Simulation summary

| crystal | space group | theory | elastic shear modulus [GPa] | E [GPa] |
|---|---|---|---|---|
| Ni3Mg5Li2O10 | P1 | r2SCAN | 112 | 273 |
| CuLuSrTe3 | Cmcm | r²SCAN+rVV10 | 18 | 47 |